First-principles data

OsCu72Si23 (space group No. 187); DFT (r2SCAN); volume per atom 11.7 Å³/atom
HfSeS (space group No. 156); HSE06+D3; volume per atom 22.5 Å³/atom